Formula & Space group & System & Theory & Remark & Result & observed \\
\hline
As4P3I3 & Cm & sheet, 2 layers & PBE+D3(BJ) & - & cleavage energy 0.39 J/m² & - \\
1T-HfS$_{2}$ & P$\bar{3}$m1 & atomically thin sheet, thickness of 4 layers & LDA (VWN) & - & calculated smallest direct gap 1.750 eV & - \\
cubic FeAl & Pm$\bar{3}$m & (110)-oriented surface, t$_{film}$ = 6.2 Å & MEAM (force field) & - & surface energy 1.66 J/m² & - \\
Li5AlO4 & Pmmn & (010) surface, 6.4 Å film & TPSS & - & ionization energy 4.73 eV & - \\
rhombohedral ordered Sn$_{0.5}$Ge$_{0.5}$S$_{0.5}$Te$_{0.5}$ & R3m & (11$\bar{2}$0)-oriented surface, t$_{film}$ = 8.3 Å & r²SCAN & doubtful: it includes the strain energy of another functional's geometry & surface energy 0.15 J/m² & - \\
PtNi$_{2}$ & - & (001)-oriented film, parent-cubic {110} orientation, thickness of about 12 Å, with replacement of the outermost nickel by palladium & DFT-LDA & - & density of states within about 0.2 eV of the Fermi level 1.716 states/eV per atom; spin polarisation near the Fermi level -40.37 %; largest spin moment on one atom 0.651 μB & - \\
1T-PtSe2 & P-3m1 & neutral Se-on-Pt antisite, under +1.5% of biaxial strain in the (0001) plane, 27-atom cell, Pt-rich & PBE+D3(BJ) & - & formation energy 2.14 eV & - \\
trigonal NbMoSSe$_{3}$ & P3m1 & neutral Nb vacancy, relative to the pure elements, supercell of 24 atoms & r2SCAN+rVV10 & doubtful: it includes the strain energy of another functional's geometry & formation energy 4.18 eV & - \\
trigonal WRe$_{2}$ & P$\bar{3}$m1 & neutral W antisite on the Re site (next to 9 Re and 3 W), supercell of 24 atoms, under tungsten-rich conditions & SevenNet-l3i5 (machine-learned potential) & - & formation energy 0.21 eV & - \\
Ti & Fm-3m & (001) surface, 4.1 Å film & GGA-PBE & - & density of states within about 0.2 eV of the Fermi level 1.392 states/eV per atom & - \\
orthorhombic HgLiTe & Pnma & (100)-oriented surface, t$_{film}$ = 7.8 Å & GGA-PBEsol & - & electron affinity 3.96 eV & - \\
monoclinic ordered YSc$_{1.5}$In$_{0.5}$N$_{3}$ & C2/m & neutral In antisite on the Y site, 24 atoms per supercell & PBE0 & - & calculated widest gap near the Fermi level 2.748 eV; calculated gap between filled and empty levels 2.748 eV & - \\
trigonal ordered HfS$_{0.5}$Se$_{0.5}$Te & P3m1 & P atom occupying a S lattice site, on 1 of 4 sublattice sites & SevenNet-0 (machine-learned potential) & doubtful: it includes the strain energy of another functional's geometry & substitution energy 1.86 eV & - \\
tetragonal ordered ZrGe$_{0.5}$Si$_{0.5}$O$_{4}$ & I$\bar{4}$ & Ta atom occupying a Zr lattice site (site 2 of 2), on 1 of 4 sublattice sites & PET-OMat-S (machine-learned potential) & - & substitution energy 3.05 eV & - \\
Hg2PBr & R3m & (11-20) surface, 4.3 Å film & revPBE & - & electron affinity 3.13 eV & - \\
MnFe6 & C2/m & (100) surface, 10.1 Å film & GGA-PBE & doubtful & surface energy 2.71 J/m² & - \\
trigonal ordered Sc$_{0.25}$Ga$_{0.25}$Al$_{0.5}$N & P3m1 & neutral N vacancy (next to 3 Ga and 1 Sc), 32 atoms per supercell & GGA-PBEsol & doubtful & net spin moment of the cell 0.119 μB; largest spin moment on one atom 0.015 μB & - \\
orthorhombic ordered Sn$_{0.25}$Si$_{0.75}$O$_{2}$ & Immm & neutral O vacancy (site 2 of 3), relative to the pure elements, supercell of 48 atoms & GGA-PBEsol & - & formation energy 6.36 eV & - \\
trigonal ordered Sc$_{0.5}$Ga$_{0.5}$N & P3m1 & - & GGA-PBE & - & electron effective mass 0.21 electron masses & - \\
cubic SrCaOsH$_{6}$ & F$\bar{4}$3m & - & r²SCAN & - & formation energy -0.68 eV per atom & - \\
hexagonal TiCu & P$\bar{6}$m2 & - & DFT-LDA & - & density of states within about 0.2 eV of the Fermi level 1.075 states/eV per atom; mean Fermi velocity 2.914 10⁵ m/s & - \\
orthorhombic HfSnS$_{4}$ & Imma & (110)-oriented surface, t$_{film}$ = 7.7 Å & GGA-PBE & - & ionization energy 6.30 eV & - \\
In6 S1 Se4 Te1 & Cm, No. 8 & 2D sheet, thickness 1 layer & HSE06@PBE & - & ionization energy 5.67 eV & - \\
orthorhombic ordered K$_{0.5}$Na$_{0.5}$MgAs & Pmm2 & S atom occupying an As lattice site (site 2 of 2), biaxial ε$_{∥}$ = -1.5% on (100), doping level 1/8 & WC & doubtful: it includes the strain energy of another functional's geometry & substitution energy -0.41 eV & - \\
rhombohedral CdCuSe$_{2}$ & R3m & (11$\bar{2}$0)-oriented surface, t$_{film}$ = 4.0 Å & GGA-PBE & - & density of states within about 0.2 eV of the Fermi level 0.825 states/eV per atom & - \\
monoclinic ordered W$_{0.5}$Mo$_{0.5}$O$_{3}$ & Pm & - & GGA-PBE & doubtful: it includes the strain energy of another functional's geometry & formation energy -1.99 eV per atom & - \\
Hf2Pd & I4/mmm & (100) surface, 8.2 Å film & BLYP & - & density of states within about 0.2 eV of the Fermi level 0.796 states/eV per atom & - \\
monoclinic CSi$_{3}$ & C2/m & - & GGA-PBE & - & density 2.542 g/cm³; mean distance to the nearest neighbour 2.007 Å; lattice constant a 11.76 Å; lattice constant b 3.635 Å; lattice constant c 5.968 Å; β of the conventional cell 99.61 ° & - \\
delta-WN & - & (11$\bar{2}$0)-oriented surface, t$_{film}$ = 8.5 Å & DFT-LDA & - & work function 4.57 eV & WN (phase not stated): work function = 5 eV \\
monoclinic ordered Hf$_{0.5}$Ti$_{0.5}$VSi$_{4}$ & Cm & - & r2SCAN+D3(BJ) & - & volume 13.7 Å³ per atom & - \\
trigonal Rb$_{2}$Hg$_{7}$ & P$\bar{3}$m1 & Ba atom occupying a Rb lattice site, doped with 25% barium & RPBE+D3 & - & density of states within about 0.4 eV of the Fermi level 0.421 states/eV per atom & - \\
RuPtGeSi & P21 & (001) surface, 4.9 Å film & r²SCAN & - & work function 4.53 eV & - \\